Simulation summary

According to r2SCAN+rVV10, tetragonal Rb2TeI6 has a density ρ of 4.59 g/cm3, an energy above the lowest-energy combination of other phases of -54 meV atom⁻¹ and an atomisation energy per atom of 2.32 eV/atom.
At the r2SCAN+rVV10 level, SbOI (C2/m) shows a density ρ of 5.93 g/cm3 and an atomisation energy per atom of 3.30 eV/atom.
Measurements on GaSbO4 (tetragonal, P42/mnm) find a density of 6.57 g/cm³ (powder, from lattice parameters, X-ray density). According to r²SCAN, GaSbO4 (P21212) has a density ρ of 6.67 g/cm3, an energy above the lowest-energy combination of other phases of 18 meV atom⁻¹ and an atomisation energy per atom of 4.57 eV/atom.
According to r2SCAN+rVV10, Na2LiBP2 (P21/c) has a density ρ of 1.74 g/cm3, an energy above the lowest-energy combination of other phases of 55 meV atom⁻¹ and an atomisation energy per atom of 3.38 eV/atom.
According to r²SCAN, tin telluride (SnTe2) (P-3m1) has a density ρ of 6.03 g/cm3, an energy above the lowest-energy combination of other phases of 46 meV atom⁻¹, an atomisation energy per atom of 2.73 eV/atom and a density of states at the Fermi energy of 0.29 per eV per atom.
According to r²SCAN, W2ReOs4SiB2 (P4/mbm) has a density ρ of 18.14 g/cm3, an energy above the lowest-energy combination of other phases of 17 meV atom⁻¹, an atomisation energy per atom of 7.55 eV/atom and a density of states at the Fermi energy of 0.30 per eV per atom.
According to GGA-PBEsol, potassium tungsten oxide (KW2O6) (Fm-3m) has a density ρ of 7.28 g/cm3 and a density of states at the Fermi energy of 0.15 per eV per atom.
At the r2SCAN+rVV10 level, sodium mercury tin telluride (Na2HgSnTe4) (I-42m) shows a density ρ of 5.93 g/cm3, an energy above the lowest-energy combination of other phases of 11 meV atom⁻¹ and an atomisation energy per atom of 2.61 eV/atom.